First-principles data

[HSE06] ZnO, N(O), charge +1, spin 1, about C1 symmetry, nucleus: O with 4 Zn at 1.95 to 1.99 Å, 3.17 Å from the atom with the most spin (remark: this charge is never the stable one): spin-up minus spin-down p occupation in the atom's PAW sphere = 0.033 electrons
[HSE06] ZnGaInO₄ (P2/m, No. 10), nearest-neighbor Al(Ga)–V(Ga) pair, Ga and Zn ordered in rows, charge -2, spin 1/2, about Cs symmetry, nucleus: O with 1 Al at 1.83 Å and 2 Zn at 2.08 Å, with the most spin: spin-up minus spin-down p occupation in the atom's PAW sphere = 0.640 electrons
[HSE06] monoclinic HfO₂ (P2₁/c, No. 14), nearest-neighbor N(O)–Fᵢ pair, charge -1, spin 1/2, on the O site with 3 Hf at a mean 2.08 Å, about C1 symmetry, nucleus: N with 3 Hf at 2.10 to 2.15 Å and 1 F at 2.15 Å, part of the defect and with the most spin (remark: this charge is never the stable one): spin-up minus spin-down p occupation in the atom's PAW sphere = 0.527 electrons
[HSE06] monoclinic ZrO₂, nearest-neighbor V(O)–V(O) pair, charge +1, spin 1/2, on the O site with 4 Zr at a mean 2.21 Å and the O site with 3 Zr at a mean 2.09 Å, about C1 symmetry, nucleus: O with 3 Zr at 2.06 to 2.12 Å, 3.63 Å from the atom with the most spin: spin-up minus spin-down p occupation in the atom's PAW sphere = 0.012 electrons
[HSE06] 4H-SiC (P63mc), N on C's site next to O on C's site, 4H polytype, charge 0, spin 1/2, on the hexagonal site of C and the quasi-cubic site of C, about Cs symmetry, nucleus: O with 2 Si at 1.66 Å, part of the defect, 2.4 Å from the atom with the most spin (remark: this charge is never the stable one): spin-up minus spin-down p occupation in the atom's PAW sphere = 0.052 electrons
[HSE06] tetragonal TiSrO₃ (I4/mcm, No. 140), Al(Ti), charge 0, spin 1/2, about C1 symmetry, nucleus: O with 1 Al at 1.92 Å, 1 Ti at 2.16 Å and 3 Sr at 2.75 to 2.81 Å, with the most spin (remark: this charge is never the stable one; some of the distortion may be the host's own): spin-up minus spin-down p occupation in the atom's PAW sphere = 0.585 electrons
[HSE06] wurtzite AlN (P63mc), interstitial N, charge -2, spin 1/2, about Cs symmetry, nucleus: N with 4 Al at 1.88 to 1.91 Å, 5.12 Å from the atom with the most spin (remark: this charge is never the stable one): spin-up minus spin-down p occupation in the atom's PAW sphere = 0.010 electrons
[HSE06] sapphire (Al₂O₃), Nᵢ, charge 0, spin 1/2, about C1 symmetry, nucleus: O with 4 Al at 1.81 to 2.04 Å, 3.3 Å from the atom with the most spin: spin-up minus spin-down p occupation in the atom's PAW sphere = 0.022 electrons
[HSE06] α-quartz SiO₂ (P3₂21, No. 154), Sb(Si), charge 0, spin 1/2, about C1 symmetry, nucleus: O with 1 Si at 1.61 Å and 1 Sb at 1.91 Å, 1.91 Å from the atom with the most spin: spin-up minus spin-down p occupation in the atom's PAW sphere = 0.014 electrons
[HSE06] wurtzite GaN (P63mc), Mn on Ga's site, charge -1, spin 5/2, about C3v symmetry, nucleus: N with 3 Ga at 1.90 to 1.91 Å and 1 Mn at 2.08 Å, 2.08 Å from the atom with the most spin: spin-up minus spin-down p occupation in the atom's PAW sphere = 0.014 electrons
[HSE06] β-Si₃N₄, nearest-neighbor B(Si)–V(N) pair, charge -1, spin 1/2, on the N site with 3 Si at a mean 1.73 Å, about Cs symmetry, nucleus: N with 3 Si at 1.73 to 1.74 Å, 4.3 Å from the atom with the most spin, mean of 2 alike (remark: this charge is never the stable one): spin-up minus spin-down p occupation in the atom's PAW sphere = 0.002 electrons
[HSE06] anatase (TiO₂), Cu(Ti), charge 0, spin 3/2, about C2v symmetry, nucleus: O with 3 Ti at 1.92 to 2.00 Å, 3.83 Å from the atom with the most spin, mean of 4 alike (remark: a lower, rearranged state exists): spin-up minus spin-down p occupation in the atom's PAW sphere = 0.031 electrons